When the reaction Hf(CF3COO)2* + CF3COOH(g) → Hf(CF3COO)3* + H* (on O) at a top Hf atom (originally bonded to 5 O) on bare amorphous HfO2 (1.19 nm² cell) is calculated with rev-vdW-DF2//r²SCAN+rVV10 (remark: not checked against measurements; a state may be metastable; one patch of a glass that a learned potential made), the ligand-uptake reaction energy is -0.91 eV.
When the sublimation 1/2 Ga2(tBu)4(CH5N2)2(s) → GaC9H23N2(g) (CH5N2 has SMILES CN[NH-]) (molecular solid crystallizing in P21/c, primitive cell containing 4 formula units) is calculated with r²SCAN+rVV10//rev-vdW-DF2 (remark: the same calculation in rev-vdW-DF2 missed its lab check on differences between like compounds), the E_sub (no ZPE or thermal corrections) is 163.9 kJ/mol and the subl. enthalpy (298 K, ΔE_static − 2RT approximation) is 159.0 kJ/mol.